Simulation summary

Task: estimate the DFT-HSE06 result for Ge on Al's site next to Ge on Al's site in α-Al2O3 (space group R-3c) (charge +1, spin 1/2, about C3 symmetry) (remark: this charge is never the stable one).
Answer: integrated spin density summed over all Al sites 0.02 electrons, integrated spin density summed over all Ge sites 0.41 electrons and integrated spin density summed over all O sites 0.58 electrons

Q: What does DD-PBE0 on HSE06 geometries give for Al on Y's site next to Ge on Y's site in cubic Y2O3 (space group Ia-3) (charge 0, spin 1/2, on the Y site with 6 O at a mean 2.28 Å and the Y site with 6 O at a mean 2.28 Å, about C1 symmetry) (remark: this charge is never the stable one)?
A: The integrated spin density summed over all Al sites is 0.00 electrons, the integrated spin density summed over all Ge sites is 0.50 electrons, the integrated spin density summed over all O sites is 0.47 electrons and the integrated spin density summed over all Y sites is 0.03 electrons.

Q: What does DD-PBE0 on HSE06 geometries give for Pd_Al in AlN (charge state -1, S = 1, approximately Cs symmetry)?
A: The integrated spin density summed over all Al sites is 0.07 electrons, the integrated spin density summed over all N sites is 0.77 electrons and the integrated spin density summed over all Pd sites is 1.16 electrons.